- Hf4S (space group P2/c): LDA density of states within about 0.2 eV of the Fermi level 0.576 states/eV per atom
- CeH2P2O6 (space group No. 164), 2D slab, 2 layers: LDA ionization energy 6.91 eV
- SrLi2SiO4 (space group No. 121), neutral point defect Va(Si), 32-atom cell: r²SCAN calculated widest gap near the Fermi level 3.663 eV, calculated gap between filled and empty levels 0.776 eV
- (100) Ni5Pt4 surface (space group No. 139), 11.7 Å film: GGA-PBEsol work function 4.96 eV
- LaSbO4 (space group No. 88): OFR2 (remark: doubtful: it includes the strain energy of another functional's geometry) energy of formation -2.41 eV/atom
- Fe4PtPd2Ni3 (space group P4mm): HSE (remark: doubtful: it includes the strain energy of another functional's geometry) energy of formation -0.23 eV/atom
- Pb7S5Se2 (space group No. 2): HISS (remark: doubtful) mean electron mass 0.17 m_e
- InAu3 (space group No. 221), neutral point defect N(i), 32-atom cell, Au-rich: r²SCAN (remark: doubtful) defect formation energy 2.63 eV